First-principles data

Compound & Space group & Method & Energy of mixing from SbSe2 and BiSe2 in the C2/m structure [meV/atom] \\
\hline
BiSbSe4 & P-1 & rev-vdW-DF2 & 0.667 \\